When an O atom (bonded to 2 In and 1 Ga; 3.45 Å from the defect) at interstitial H (charge -1; as H on metal; nearest metals Zn at 1.8 Å, In at 1.9 Å, Zn at 2.7 Å, Ga at 2.7 Å and In at 2.8 Å) in amorphous InGaZnO4 with a low mass density of 5.24 g cm⁻³ is calculated with r²SCAN (remark: not checked against measurements; a learned potential made the glass; usually not the lowest form at this charge; includes a lasting rearrangement of the glass; without the cell's charged background, about 0.2 eV higher per unit of positive charge; with the core hole its sign may differ), the ΔEB(O 1s, initial state) with respect to the pristine-film O average is 0.04 eV and the O 1s binding energy shift without final-state effects, relative to the same atom in the absence of the defect is 0.01 eV.